DFT results

* amorphous oxide of In and Ga in the atomic ratio 2:1, In atom (with a share of the trapped electrons; neighbours O at 2.14, 2.19, 2.30, 2.31 and 2.33 Å; nearest metal Ga at 2.73 Å; 1.95 Å from the defect) at an O vacancy holding one H (charge -1; as H on metal; the missing O was bonded to 2 In and 1 Ga; nearest metals Ga at 1.6 Å, In at 1.9 Å, In at 2.4 Å, In at 3.1 Å and Ga at 3.1 Å): r2SCAN ΔSCF (remark: not checked against measurements; a learned potential made the glass; metals trap two of the electrons, and in HSE06 such forms are almost never as stable as charge +1; without the cell's charged background, about 0.2 eV higher per unit of positive charge) In 3d BE shift vs. mean In BE of the defect-free film -0.35 eV